Computed values

HSE predicts that a Pb_Hf center in monoclinic hafnium(IV) oxide (P2₁/c) (charge -1, spin 1/2, about C1 symmetry, nucleus: O with 3 Hf at 2.12 to 2.19 Å and 1 Pb at 2.30 Å, 2.3 Å from the atom with the most spin) (remark: this charge is never the stable one) has an isotropic ¹⁷O hyperfine constant A_iso of -74.5 MHz, an anisotropic ¹⁷O hyperfine coupling constant b (A∥ = a + 2b) of -16.6 MHz, an oxygen-17 quadrupole coupling constant (QCC) of -1.05 MHz, a nuclear quadrupole coupling asymmetry η of 0.19, a spin-up minus spin-down electron count in the atom's Voronoi cell of 0.106 electrons and an atomic s spin population ρs (PAW sphere) of 0.009 electrons.